DFT results

ScNi₄Ge [F4̄3m, #216] / r2SCAN / lowest optical vibration at Γ -48 cm⁻¹ / highest vibration at Γ, without the longitudinal shift 385 cm⁻¹